Computed values

Compound; Space group; System; Functional; Result
trigonal scandium indium nitride (Sc2InN3); P-3m1; ε_[0001] = -0.5%, uniaxial; DFT-PBEsol; "strain energy 0.346 meV/atom; axial stress under uniaxial loading (tensile positive) -1.719 GPa"
monoclinic cesium barium cadmium selenide (Cs2BaCd2Se4); C2/m; ε_[100] = +2.4%, uniaxial; BEEF-vdW; "strain energy 2.185 meV/atom; axial stress under uniaxial loading (tensile positive) 0.779 GPa"
trigonal Mg3Cd3Se2Te4; P3m1; +1% (0001) biaxial strain; MACE-MPA-0 (machine-learned potential); "strain energy 1.291 meV/atom; average in-plane normal stress (+ tensile, − compressive) 0.614 GPa"
In2Si2O7; C2/m; +2% uniaxial strain along [001]; DFT (r2SCAN); "strain energy 2.329 meV/atom; axial stress under uniaxial loading (tensile positive) 3.160 GPa"
tetragonal ordered AlP0.8Sb0.2; I-4; -4.5% (001) biaxial strain; PET-OMAD-S (machine-learned potential); "strain energy 32.36 meV/atom; average in-plane normal stress (+ tensile, − compressive) -5.503 GPa"
rhombohedral MoSeTe; R3m; +1.5% (0001) biaxial strain; rev-vdW-DF2; "strain energy 5.133 meV/atom; average in-plane normal stress (+ tensile, − compressive) 2.498 GPa"
wurtsalt ZnZrN2; -; +3% (0001) biaxial strain; PET-MAD-S 1.6 (machine-learned potential); "strain energy 28.30 meV/atom; average in-plane normal stress (+ tensile, − compressive) 11.70 GPa"
InSb-I; -; +4.5% (111) biaxial strain; TPSS; "strain energy 31.44 meV/atom; average in-plane normal stress (+ tensile, − compressive) 3.088 GPa"